DFT results

1. underdense amorphous InGaZnO4 of density 4.75 g/cm³, O atom (bonded to 2 Ga and 1 Zn; 3.17 Å from the defect) at an O vacancy holding two H (charge +2; as one H on metal and a hydroxyl; the missing O was bonded to 1 In, 1 Ga and 1 Zn; nearest metals Ga at 1.8 Å, In at 2.1 Å, Zn at 2.6 Å, Ga at 3.1 Å and Zn at 3.8 Å): r²SCAN (remark: such values missed their lab check; a learned potential made the glass) ¹⁷O NMR quadrupolar coupling parameter C_Q 4.85 MHz, η (EFG) 0.36
2. Ga-Zn-O in the amorphous phase (Ga:Zn at. ratio 5:1), O atom (bonded to 2 Ga and 1 Zn; to 3 Ga and 1 Zn without the defect; 4.00 Å from the defect) at interstitial H (charge -1; as a hydroxyl; nearest metals Ga at 2.4 Å, Ga at 2.4 Å, Zn at 2.9 Å, Ga at 2.9 Å and Ga at 3.3 Å): LAK on r2SCAN geometries (remark: such values missed their lab check; a learned potential made the glass; metals trap two of the electrons, and in HSE06 such forms are almost never as stable as charge +1) ¹⁷O NMR quadrupolar coupling parameter C_Q 4.06 MHz
3. non-crystalline In–Ga–Zn oxide with [In]:[Ga]:[Zn] = 2:1:1, O atom (bonded to 3 In and 1 Ga at 1.87 to 2.34 Å), defect-free, quenched sample 6: r2SCAN with semicore states (remark: such values missed their lab check; a learned potential made the glass) ¹⁷O NMR quadrupolar coupling parameter C_Q -3.58 MHz